First-principles data

| crystal | symmetry | system | theory | calculated energy gap [eV] |
|---|---|---|---|---|
| monoclinic Ca<sub>2</sub>GeN<sub>4</sub>Zr | P2/m, monoclinic | under 4 GPa | evGW0@PBEsol | 1.62 |
| monoclinic AtSY | P2<sub>1</sub>/m, monoclinic | - | HSE03 | 3.22 |